Computed values

- stannite-type Cu₂HgGeS₄, -2% biaxial strain in the (100) plane: SG4 (remark: doubtful: the gap is so narrow that the bands may be crossed or inverted) computed smallest direct gap 0.043 eV [experiment: unstrained Cu2HgGeS4 (high-temperature orthorhombic, Pmn21): band gap = 1.6 eV]